We ran hybrid DFT (HSE06) on O16Sc7Sr4Y in Pm and found that its calculated band gap is 5.17 eV. We ran DFT (r2SCAN) on AlAs5GaIn3 in Imm2 (same cell size and shape as In3GaAlP5) and found that its calculated band gap is 1.19 eV.